Formula  Symmetry  experimental value  Method  Result
V₄MnSi₃  I4/mcm, tetragonal  -  r²SCAN  mean Bader charge on vanadium atoms 0.82 e; mean Bader charge on manganese atoms 0.15 e; mean Bader charge on silicon atoms -1.14 e
Cs₂NaSnSb₂  Ibam, orthorhombic  -  HSE  bandgap calculated with spin–orbit coupling (SOC) 0.00 eV
Cs₃TiF₈  Cmcm, orthorhombic  -  r²SCAN  hull distance 31 meV/atom; energy of cohesion 4.29 eV atom⁻¹; ρ 3.86 g cm⁻³
CaTi2O4  Pmmn  -  r2SCAN+U  ΔEf -3.23 eV atom⁻¹
C₁₃H₁₂N₂O₂  P1̄, triclinic  -  r2SCAN+rVV10  mean Bader atomic volume of carbon 8.6 Å³; mean Bader atomic volume of hydrogen 6.5 Å³; mean Bader atomic volume of oxygen 13.4 Å³; mean Bader atomic volume of nitrogen 22.2 Å³
Sr₂YFe₂GaO₇  Cc, monoclinic  -  r2SCAN+U  net magnetization 0.00 μ_B/atom
Gd₂Ti₂O₇  C2/m, monoclinic  Gd2Ti2O7 (cubic pyrochlore, Fd-3m): band gap 3.5 eV  HSE  theoretical minimum direct band gap 5.76 eV
HfFeGe  P-62m  -  r²SCAN  average volume per atom 15.6 Å³ per atom
La₃Cu₄Ge₂  C2/m, monoclinic  -  r²SCAN  La 5d orbital occupancy per atom 2.1; centroid of the occupied La 5d PDOS (EF = 0) -2.32 eV; La 4f orbital occupancy per atom 0.2; centroid of the occupied La 4f PDOS (EF = 0) -1.60 eV; Cu 3d orbital occupancy per atom 9.7; centroid of the occupied Cu 3d PDOS (EF = 0) -3.11 eV
C15H11Br2CuN2O  P-1  -  HSE  theoretical minimum direct band gap 1.45 eV; bandgap calculated with spin–orbit coupling (SOC) 1.43 eV
Ca₃Ni₂O₇  Cmc2₁, orthorhombic  -  HSE  hole DOS mass mdh 1.6 m_e; effective density of states for holes at T = 300 K 5.2e+19 cm^-3
K₂LiV₅O₁₄·5H₂O  P1̄, triclinic  -  r²SCAN  ΔEf -1.93 eV atom⁻¹